Q: What does ωB97M-V//r2SCAN+rVV10 give for the reaction O-H* + SiHCl3 → O-SiHCl2* + HCl (first ligand exchange) on amorphous SiO2 with 4.1 OH per nm² (1.45 nm² cell) (remark: not checked against measurements; one patch of a glass that a learned potential made)?
A: The reactant adsorption energy (negative if bound) is -0.68 eV, the energy of the separated products relative to the separated reactants is -0.32 eV, the E(separated products, best site found) − E(separated reactants) is -0.60 eV, the reaction energy from separated reactants to adsorbed products, before desorption is -0.64 eV and the desorption energy of the gaseous product is 0.32 eV.

Task: estimate the HSE06-D3(BJ)//r2SCAN+rVV10 result for the etch step (*Si)2(*SiH)GeF + HF(g) → (*Si)(*SiH)GeF2 + *SiH (HF breaking the Ge-Si back bond; Ge in place of the reacting Si atom) on Si(100)-(2×1):H with one H on each dimer atom (1.18 nm² cell) (remark: not checked against measurements).
Answer: reactant adsorption energy before reaction (negative means binding) -0.48 eV and energy of reaction, separated reactants to product 0.17 eV